Q: What does HSE06 ΔSCF on r2SCAN+rVV10 geometries give for a Zr atom (in C6H18N3Zr; bonded to 3 N, and to 3 O of the surface) of the adsorbed product of the step O-H* + Zr(NMe2)4 → O-Zr(NMe2)3* + HNMe2 on OH-terminated m-ZrO₂(001) (7.5 bridging OH nm⁻²) (surface coverage 0.93 nm⁻²) (remark: its lab check passed, but had no case like this; the product may have lower forms; less sure for a transition metal in a compound)?
A: The core-level Zr 3d5/2 binding-energy shift (relative to the substrate's own line) is -1.02 eV.